We ran r²SCAN on L1₂ Al₃Sc Σ3 (112)[11̄0] symmetric tilt grain boundary with Mn replacing Al (0.61 solute atoms per nm²) (remark: not checked against measurements; the functionals disagree on the sign) and found that its segregation energy at the most favourable site relative to the corresponding bulk Al₃Sc site, negative if bound is -0.14 eV.